Calculated properties

Compound, Symmetry, System, Theory, Remark, Result
SnGe, P63/mmc, -, HSE, -, electronic density of states near the Fermi level (within about 0.2 eV) 0.011 states/eV per atom
Pd6Sn2Si, -, "(10-10) film, about 12 Å thick (on the ordered crystal's own axes)", HISS+SOC, -, electronic density of states near the Fermi level (within about 0.2 eV) 0.233 states/eV per atom
Co-Pd-Ni compound Co2Pd2Ni3, Imm2, "(100) face, 6.4 Å thick", DFT-LDA, -, electronic density of states near the Fermi level (within about 0.2 eV) 1.499 states/eV per atom; degree of spin polarisation around E_F -74.01 %; maximum site-projected spin moment 2.006 μ_B
Ca2BiS, R-3m, "(11-20) surface, 4.0 Å film", GGA-PBEsol, doubtful, electronic density of states near the Fermi level (within about 0.2 eV) 0.074 states/eV per atom
Ti-Nb-Ru compound TiNbRu2, P4/mmm, -, r2SCAN+D3(BJ)-ATM+SOC, -, electronic density of states near the Fermi level (within about 0.2 eV) 0.769 states/eV per atom
Ti-Ni-Cu-Al compound TiNiCuAl, F-43m, "(110) face, 10.4 Å thick", r²SCAN, -, electronic density of states near the Fermi level (within about 0.2 eV) 0.585 states/eV per atom
zirconium vanadium nitride Zr4VN4, I4/m, -, MS-PBEl, -, electronic density of states near the Fermi level (within about 0.2 eV) 0.376 states/eV per atom
Ca-Ag-Zn compound Ca3Ag2Zn, P4/mmm, "(110) face, 7.7 Å thick", GGA-PBEsol, -, electronic density of states near the Fermi level (within about 0.2 eV) 0.752 states/eV per atom
niobium vanadium silicide Nb2VSi2, P4/mbm, -, HISS, -, electronic density of states near the Fermi level (within about 0.2 eV) 0.386 states/eV per atom
zirconium tantalum tungsten carbide ZrTaW2C4, P2_1/m, "(100) face, 11.9 Å thick", r2SCAN+SOC, -, electronic density of states near the Fermi level (within about 0.2 eV) 0.406 states/eV per atom
V4W3Mn, P4/mmm, -, r²SCAN, -, electronic density of states near the Fermi level (within about 0.2 eV) 0.585 states/eV per atom
V-Pt compound V2Pt, I4/mmm, "(110) face, 9.3 Å thick", GGA-PBEsol, -, electronic density of states near the Fermi level (within about 0.2 eV) 1.292 states/eV per atom
CaLa2P, -, "(11-20) film, about 8 Å thick (on the ordered crystal's own axes), with Mg for the outermost Ca", GGA-PBEsol, -, electronic density of states near the Fermi level (within about 0.2 eV) 1.319 states/eV per atom
Ti-Zn-Ga compound TiZnGa, P-6m2, "(11-20) face, 8.4 Å thick", r²SCAN, -, electronic density of states near the Fermi level (within about 0.2 eV) 0.617 states/eV per atom
Pd5Ni7, -, "(100) film, about 12 Å thick ({10-12} on the underlying hexagonal axes), with Pt for the outermost Pd", r²SCAN, -, electronic density of states near the Fermi level (within about 0.2 eV) 0.867 states/eV per atom; degree of spin polarisation around E_F -69.14 %; maximum site-projected spin moment 1.097 μ_B
La5As4S, I4/mmm, -, HSE, -, electronic density of states near the Fermi level (within about 0.2 eV) 0.199 states/eV per atom